{"compound": "MgVPO₆", "space_group": "Cm, no. 8", "method": "PBEsol+U", "remark": "doubtful", "electron effective mass [mₑ]": 2.59}
{"compound": "Sn₄Ge₄Te₉S₃", "space_group": "P1, no. 1", "method": "rVV10", "remark": "doubtful: the gap is so narrow that the bands may be inverted", "electron effective mass [mₑ]": 0.31}
{"compound": "SnPtSe4", "space_group": "Imma", "method": "HSE06@PBE", "calculated band gap [eV]": 0.94}
{"compound": "orthorhombic perovskite KNbO₃", "system": "neutral interstitial hydrogen (Hᵢ), 30-atom host supercell, chemical potentials taken from the elemental phases", "method": "SevenNet-l3i5 (machine-learned potential)", "formation energy [eV]": 0.36}
{"compound": "ReFe3", "space_group": "P63/mmc", "system": "(0001) surface, 6.1 Å film", "method": "DFT-PBEsol", "remark": "doubtful", "total magnetic moment per atom [μB/atom]": 0.95}
{"compound": "Sc2GaN3", "space_group": "P-3m1", "system": "In substituting for Sc, 1 in 8", "method": "SCAN", "remark": "doubtful: it includes the strain energy of another functional's geometry", "substitution energy E_sub [eV]": 4.92}
{"compound": "B4 ZnO", "system": "(101̄0) facet, thickness t = 11.4 Å", "method": "RPBE", "remark": "doubtful: it includes the strain energy of another functional's geometry", "surface formation energy [J/m2]": 0.72}
{"compound": "TiMoN", "space_group": "I4₁md, no. 109", "system": "(110) facet, thickness t = 5.9 Å", "method": "DFT-PBEsol", "WF [eV]": 3.60}
{"compound": "HfSi2GeO8", "space_group": "P-1", "method": "PW91", "remark": "doubtful: it includes the strain energy of another functional's geometry", "mixing energy relative to Hf₃GeO₈ and Si₃GeO₈ in the C2/m structure [meV/atom]": 73.52}
{"compound": "BiSbTe3", "space_group": "Pmc21", "method": "PBE+D3(BJ)", "calculated largest energy gap near the Fermi level [eV]": 0.349, "calculated E_LUMO − E_HOMO [eV]": 0.349}
{"compound": "Al8P3As2Sb3", "space_group": "Pm", "method": "DFT (LDA)", "remark": "doubtful: it includes the strain energy of another functional's geometry", "formation energy [eV/atom]": -0.34}
{"compound": "Zr₄Sc₂GaTe₂", "space_group": "Amm2, no. 38", "method": "PET-OMat-S (machine-learned potential)", "G_Hill [GPa]": 48.98, "Young's modulus (Voigt–Reuss–Hill average) [GPa]": 125.5, "highest phonon frequency at q = 0 for the cell used in the calculation [cm⁻¹]": 268.6, "mixing energy relative to Sc₆GaTe₂ and Zr₆GaTe₂ in the P6̄2m structure [meV/atom]": 10.93, "Poisson's ratio (Hill)": 0.282, "polycrystalline P-wave velocity [km s⁻¹]": 4.953}
{"compound": "IrNiGaBi", "space_group": "Pmn2₁, no. 31", "system": "(100) facet, thickness t = 3.9 Å", "method": "DFT-r2SCAN", "DOS near E_F (about ±0.2 eV) [states/eV per atom]": 0.544}
{"compound": "V₂AlC MAX phase", "space_group": "P6₃/mmc, no. 194", "system": "(112̄0) facet, thickness t = 5.8 Å", "method": "SCAN", "DOS near E_F (about ±0.2 eV) [states/eV per atom]": 0.492}
{"compound": "HfTiGe2Si2", "space_group": "F222", "method": "DFT (LDA)", "DOS near E_F (about ±0.4 eV) [states/eV per atom]": 0.341}
{"compound": "In₄Al₄As₃Sb₅", "space_group": "Cm, no. 8", "system": "neutral indium-on-antimony antisite defect (In_Sb) (site 3 of 5), 48-atom host supercell, chemical potentials taken from the elemental phases", "method": "MACE-MPA-0+D3(BJ) (machine-learned potential)", "formation energy [eV]": 1.64}